Calculated properties

a mean-field microkinetic model on optB88-vdW//rev-vdW-DF2 (worse than guessing on published processes) gives thermal ALD of Ni on Ni(111) from Ni(EtCp)2, then O2, then H2 (doses: 10 Pa for 2 s then 100 Pa for 10 s then 100 Pa for 10 s, with 5 s purges) (remark: this model missed its lab check; the model has no sink for the precursor's carbon, so any that stays limits growth) a lower limit of the ALD temperature window (scanned from 50 to 400 °C) of 125 °C.